DFT results

crystal, system, theory, remark, initial-state contribution to the O 1s binding energy shift from the average over O atoms in the defect-free film [eV], "O 1s BE shift (initial state only, same atom, defective minus pristine) [eV]"
amorphous InGaZnO4, "O atom (bonded to 3 Ga; 2.76 Å from the defect) at an O vacancy holding one H (charge -1; as H on metal; the missing O was bonded to 1 In and 2 Ga; nearest metals Ga at 1.5 Å, Zn at 1.6 Å, Zn at 2.3 Å, Ga at 2.5 Å and Ga at 3.0 Å)", r2SCAN, "not checked against measurements; a learned potential made the glass; metals trap two of the electrons, and in HSE06 such forms are almost never as stable as charge +1; without the cell's charged background, about 0.2 eV higher per unit of positive charge; with the core hole its sign may differ", 0.25, 0.17